Simulation summary

Task: estimate the DFT (LDA) result for wurtzite GaN doped with 8.33% In on the cation sites ((0001) film at -2% biaxial strain, one quasi-random Ga44In4N48 cell) (remark: not checked against measurements).
Answer: longitudinal acoustic velocity along c (open circuit) 8.14 km s⁻¹

Task: estimate the r²SCAN+rVV10 result for wurtzite AlN doped with 8.33% Sb on the cation sites (stress-free, one quasi-random Al44Sb4N48 cell).
Answer: longitudinal acoustic velocity along c (open circuit) 9.78 km s⁻¹